Computed values

r²SCAN gives the (100) surface of MgMnCu2S4 (space group I-42m) (8.0 Å film) a γ_surf of 0.98 J/m².
GGA-PBEsol gives the (001) surface of TiVGe (space group Pnma) (4.0 Å film) a γ_surf of 2.51 J/m².
r²SCAN gives the (010) surface of SrAu2SnS4 (space group I222) (7.6 Å film) a γ_surf of 0.36 J/m².
LDA predicts that the (112̄0) ordered Ga₀.₅Al₀.₅As₀.₅Sb₀.₅ surface (space group R3m, no. 160) (10.4 Å film) (remark: doubtful: it includes the strain energy of another functional's geometry) has a γ_surf of 0.69 J/m².
LDA predicts that the (1 0 0) ThCr2Si2-type NpFe₂Ge₂ surface (4.0 Å film) has a γ_surf of 1.27 J/m².
HSEsol gives the (11-20) surface of Y3Sc2 (space group R-3m) (3.4 Å film) (remark: doubtful: it includes the strain energy of another functional's geometry) a γ_surf of 1.31 J/m².
LDA gives the (112̄0) BaMnP₂S₈ surface (space group P3̄, no. 147) (8.7 Å film) (remark: doubtful: it includes the strain energy of another functional's geometry) a γ_surf of 0.70 J/m².
HSE predicts that the (100) surface of LaRhNiP2 (space group P4/nmm) (8.1 Å film) (remark: doubtful: it includes the strain energy of another functional's geometry) has a γ_surf of 1.10 J/m².
GGA-PBEsol predicts that the (0 0 1) Sc₅Sb₄Te surface (space group I4/m, no. 87) (5.8 Å film) has a γ_surf of 0.59 J/m².
HSE predicts that the (010) surface of Ba2BiNbO6 (space group C2/m) (12.0 Å film) has a γ_surf of 0.42 J/m².
r²SCAN predicts that the (10-10) surface of Rb2LiCrI6 (space group P-3m1) (6.8 Å film) has a γ_surf of 0.08 J/m².
HSE predicts that the (101̄0) Sc₃Pd₂In₃ surface (space group P6̄2m, no. 189) (12.8 Å film) (remark: doubtful: it includes the strain energy of another functional's geometry) has a γ_surf of 1.53 J/m².